Simulation summary

r2SCAN+rVV10 predicts that Rh(001) on a MgCO₃(10−14) substrate has a spacing of 2.03 Å.
r2SCAN+rVV10 gives P21/m TaSe3(10-1) on P63/mmc MnBi(10-11) a work of separation of 1.01 J/m², a shortest distance across of 2.39 Å and a contact potential of 1.72 eV.
r2SCAN+rVV10 predicts that Fm-3m Pt(100) on P4/nbm BaAl2Te4(100) (remark: this method failed a lab check: work of separation) has a work of separation of 2.45 J/m².
r2SCAN+rVV10 predicts that HfO₂(001) [P4₂/nmc] with an AlN(10-10) [P6₃mc] overlayer, lattice match 4 has a work of separation of 2.49 J/m², a shortest distance across of 1.77 Å and an interface dipole of -0.598 eV.
a dielectric-dependent hybrid with spin–orbit coupling predicts that CaZr0.5Ge0.5O3/AgNbO3 on CaZr0.5Ge0.5O3(001) (remark: this method failed a lab check: barrier for electrons) has an electron barrier from the first layer into the second of -3.00 eV.
r2SCAN+rVV10 gives BaPd(010) [Cmcm] with a PdCoO₂(01-15) [R-3m] overlayer a work of separation of 2.23 J/m², a shortest distance across of 2.43 Å and a contact potential of 2.18 eV.
r2SCAN+rVV10 predicts that ZnSiN₂(010) [Pna2₁] with a MnPt(101) [P4/mmm] overlayer (remark: this method failed a lab check: work of separation) has a work of separation of 2.27 J/m².
DFT-PBEsol predicts that Zr6Ge2B (P-62m) has a volume of 18 Å³ per atom.
r2SCAN+rVV10 predicts that Fm-3m Co2FeAl(100) on P4/nmm LaOCl(001) has a shortest distance across of 2.39 Å and an interface dipole of 0.214 eV.
DFT-r2SCAN gives Hf5Zr3Ti (P63/mcm) a shear modulus of 62 GPa and a Young's modulus of 156 GPa.
r2SCAN+rVV10 with HSE06 band edges predicts that a film of ZrS₃(001) [P2₁/m] on CdTe(110) [F-43m] has a valence offset (film less substrate) of -1.31 eV and a conduction offset (film less substrate) of -0.632 eV.
r2SCAN+rVV10 predicts that P4/nmm BiOI(001) on P-43m Cu3NbSe4(100) has a shortest distance across of 2.64 Å.
r2SCAN+rVV10 gives C(111) [Fd-3m] with a HfRu(111) [Pm-3m] overlayer, lattice match 4 a shortest distance across of 2.24 Å.
DFT-r2SCAN gives tetragonal titanium gallium nitride Ti₅Ga₂N (I4/mmm) a bulk modulus of 147 GPa.
DFT-r2SCAN gives YGa3 (Pm-3m) a shear modulus of 40 GPa and a Young's modulus of 102 GPa.
r2SCAN+rVV10 with HSE06 band edges gives a MoSe₂/ZrS₂ heterobilayer (remark: this method failed a lab check: barrier for holes) a hole barrier from the lower sheet into the upper of -1.32 eV.
DFT-r2SCAN predicts that hexagonal tantalum chromium germanide Ta₂Cr₃Ge (P6₃/mmc) (face: (0 0 1)) has a surface energy of the lowest termination of (001) of 1.93 J/m² and a work function of the lowest termination of (001) of 3.98 eV.
DFT-r2SCAN predicts that a HfC/ZnTe(001) Schottky contact has an interface energy of 0.854 J/m².
r2SCAN+rVV10 gives Fm-3m PrH2(111) on F-43m GaSb(110) a shortest distance across of 1.78 Å and an interface dipole of -1.43 eV.
DFT-r2SCAN predicts that Ta3AlC2 (P63/mmc) has a net magnetic moment of 0.0 μB per atom.
r2SCAN+rVV10 predicts that IrSb₃(110) [Im-3] with a Mg(0001) [P6₃/mmc] overlayer has a shortest distance across of 2.52 Å.
r2SCAN+rVV10 gives the RuO₂(110)–single-layer ZrSe₂ interface a unrelaxed work of separation of 0.350 J/m², a spacing of 2.33 Å, a work function of the contact of 5.47 eV and a change of vacuum level on adding the sheet of 0.0583 eV.
r2SCAN+rVV10 predicts that CuGaS₂(101) [I-42d] with a Rb₂Se(110) [Fm-3m] overlayer has a work of separation of 0.846 J/m², a shortest distance across of 2.34 Å and an interface dipole of -2.36 eV.
r2SCAN+rVV10 gives ZnS(10-10) [P6₃mc] [4H polytype] with a NaBr(110) [Fm-3m] overlayer a work of separation of 0.371 J/m², a shortest distance across of 2.51 Å and an interface dipole of -0.963 eV.